{"compound": "tetragonal RbScO2", "space_group": "I-42d", "method": "r2SCAN+rVV10", "density ρ [g/cm^3]": 3.61, "cohesive energy E_c [eV/atom]": 5.63}
{"compound": "orthorhombic Zn3MoO5", "space_group": "Pca21", "method": "r²SCAN", "density ρ [g/cm^3]": 6.18, "energy relative to competing phases [meV per atom]": 54, "cohesive energy E_c [eV/atom]": 4.45, "DOS(E_F) [per eV per atom]": 0.06}
{"compound": "tetragonal CsFeTe2", "space_group": "I-4m2", "method": "r2SCAN+rVV10", "density ρ [g/cm^3]": 5.26, "energy relative to competing phases [meV per atom]": 87, "cohesive energy E_c [eV/atom]": 3.26}
{"compound": "Be4AlO4N", "space_group": "P3m1", "method": "r²SCAN", "density ρ [g/cm^3]": 3.22, "energy relative to competing phases [meV per atom]": 79, "cohesive energy E_c [eV/atom]": 6.12}
{"compound": "orthorhombic In3SbS4", "space_group": "Pnma", "method": "r2SCAN+rVV10", "density ρ [g/cm^3]": 4.80, "energy relative to competing phases [meV per atom]": 59, "cohesive energy E_c [eV/atom]": 3.49}
{"compound": "orthorhombic SrAl2F8", "space_group": "Cmmm", "method": "r2SCAN+rVV10", "density ρ [g/cm^3]": 3.21, "energy relative to competing phases [meV per atom]": 54, "cohesive energy E_c [eV/atom]": 5.48}
{"compound": "hexagonal GaSnTaO6", "space_group": "P6322", "method": "r2SCAN+rVV10", "density ρ [g/cm^3]": 7.81, "energy relative to competing phases [meV per atom]": 197, "cohesive energy E_c [eV/atom]": 5.83}
{"compound": "trigonal BaZrO2", "space_group": "P3m1", "method": "r²SCAN", "density ρ [g/cm^3]": 6.29, "energy relative to competing phases [meV per atom]": 418, "cohesive energy E_c [eV/atom]": 5.93, "DOS(E_F) [per eV per atom]": 0.17}
{"compound": "Cu4SnTe4", "space_group": "P-4", "method": "r2SCAN+rVV10", "density ρ [g/cm^3]": 6.40, "energy relative to competing phases [meV per atom]": 68, "cohesive energy E_c [eV/atom]": 3.40, "DOS(E_F) [per eV per atom]": 0.33}
{"compound": "orthorhombic SrNiO2", "space_group": "Cmcm", "method": "r2SCAN+U", "density ρ [g/cm^3]": 5.36, "energy relative to competing phases [meV per atom]": 128}
{"compound": "CoP2", "space_group": "P21/c", "method": "r²SCAN", "density ρ [g/cm^3]": 5.17, "energy relative to competing phases [meV per atom]": -10, "cohesive energy E_c [eV/atom]": 4.35, "expt.": "density = 5.08 g/cm³ (monoclinic, 300 K)"}
{"compound": "orthorhombic Mn2BeSi3", "space_group": "Amm2", "method": "r²SCAN", "density ρ [g/cm^3]": 5.34, "energy relative to competing phases [meV per atom]": -18, "cohesive energy E_c [eV/atom]": 4.31}
{"compound": "hexagonal Zr2Mn3Si", "space_group": "P63/mmc", "method": "r²SCAN", "density ρ [g/cm^3]": 6.39, "cohesive energy E_c [eV/atom]": 4.69, "DOS(E_F) [per eV per atom]": 0.623}
{"compound": "cubic Cs3Fe3Os4O16", "space_group": "P-43m", "method": "r2SCAN+U", "density ρ [g/cm^3]": 4.97, "energy relative to competing phases [meV per atom]": 38}
{"compound": "tetragonal PdPt2Au", "space_group": "P4/nmm", "method": "r²SCAN", "density ρ [g/cm^3]": 18.31, "energy relative to competing phases [meV per atom]": 23, "cohesive energy E_c [eV/atom]": 4.75, "DOS(E_F) [per eV per atom]": 1.22}
{"compound": "La2CoN2", "space_group": "I4/mmm", "method": "r²SCAN", "density ρ [g/cm^3]": 7.03, "cohesive energy E_c [eV/atom]": 5.60, "DOS(E_F) [per eV per atom]": 0.336}
{"compound": "NbFe2Au7", "space_group": "P4/nmm", "method": "r²SCAN", "density ρ [g/cm^3]": 16.04, "energy relative to competing phases [meV per atom]": 5, "cohesive energy E_c [eV/atom]": 4.02}
{"compound": "trigonal FeScGaIrO6", "space_group": "P3m1", "method": "r²SCAN", "density ρ [g/cm^3]": 6.96, "cohesive energy E_c [eV/atom]": 5.59}
{"compound": "tetragonal Sr2CuNiCoFeN4", "space_group": "I4/mmm", "method": "r²SCAN", "density ρ [g/cm^3]": 5.61, "energy relative to competing phases [meV per atom]": 50, "cohesive energy E_c [eV/atom]": 4.46, "DOS(E_F) [per eV per atom]": 0.24}
{"compound": "trigonal TlCrTe2", "space_group": "P-3m1", "method": "r²SCAN", "density ρ [g/cm^3]": 7.29, "energy relative to competing phases [meV per atom]": -18, "cohesive energy E_c [eV/atom]": 2.97, "DOS(E_F) [per eV per atom]": 0.14}
{"compound": "cubic Sr3V5O12", "space_group": "Ia-3d", "method": "r2SCAN+U", "density ρ [g/cm^3]": 4.57, "energy relative to competing phases [meV per atom]": 32}
{"compound": "NbV2Se6", "space_group": "P-31m", "method": "r2SCAN+rVV10", "density ρ [g/cm^3]": 5.78, "energy relative to competing phases [meV per atom]": 30, "cohesive energy E_c [eV/atom]": 4.54, "DOS(E_F) [per eV per atom]": 0.38}
{"compound": "hexagonal W5N6", "space_group": "P63/mcm", "method": "r²SCAN", "density ρ [g/cm^3]": 14.36, "cohesive energy E_c [eV/atom]": 6.58, "DOS(E_F) [per eV per atom]": 0.024}
{"compound": "orthorhombic Na2RuO4", "space_group": "Fddd", "method": "r²SCAN", "density ρ [g/cm^3]": 3.42, "energy relative to competing phases [meV per atom]": 63, "cohesive energy E_c [eV/atom]": 4.24}
{"compound": "CuMn2S3", "space_group": "Ibam", "method": "r²SCAN", "density ρ [g/cm^3]": 3.65, "energy relative to competing phases [meV per atom]": 98, "cohesive energy E_c [eV/atom]": 3.95}
{"compound": "triclinic FePb2Sb", "space_group": "P-1", "method": "r2SCAN+rVV10", "density ρ [g/cm^3]": 8.93, "energy relative to competing phases [meV per atom]": 62, "cohesive energy E_c [eV/atom]": 3.45, "DOS(E_F) [per eV per atom]": 0.38}
{"compound": "monoclinic Ni3AlSn", "space_group": "C2/m", "method": "r²SCAN", "density ρ [g/cm^3]": 7.98, "energy relative to competing phases [meV per atom]": 26, "cohesive energy E_c [eV/atom]": 4.54, "DOS(E_F) [per eV per atom]": 0.46}
{"compound": "monoclinic BaGa2TiO6", "space_group": "P21/c", "method": "r²SCAN", "density ρ [g/cm^3]": 5.10, "energy relative to competing phases [meV per atom]": 22, "cohesive energy E_c [eV/atom]": 5.67}
{"compound": "orthorhombic Sr2Sn", "space_group": "Pnma", "method": "r²SCAN", "density ρ [g/cm^3]": 4.25, "energy relative to competing phases [meV per atom]": -65, "cohesive energy E_c [eV/atom]": 3.04, "expt.": "density = 4.29 g/cm³ (NiSiTi type, X-ray diffraction)"}
{"compound": "trigonal Zn2SnSb2Te", "space_group": "P3m1", "method": "r2SCAN+rVV10", "density ρ [g/cm^3]": 5.70, "energy relative to competing phases [meV per atom]": 42, "cohesive energy E_c [eV/atom]": 2.68, "DOS(E_F) [per eV per atom]": 0.05}
{"compound": "monoclinic WRuIr2Pt", "space_group": "P21/m", "method": "r²SCAN", "density ρ [g/cm^3]": 19.84, "energy relative to competing phases [meV per atom]": 107, "cohesive energy E_c [eV/atom]": 7.04, "DOS(E_F) [per eV per atom]": 0.82}
{"compound": "Mg3W5Ag2", "space_group": "P4/nmm", "method": "r²SCAN", "density ρ [g/cm^3]": 11.56, "energy relative to competing phases [meV per atom]": 50, "cohesive energy E_c [eV/atom]": 5.11, "DOS(E_F) [per eV per atom]": 0.35}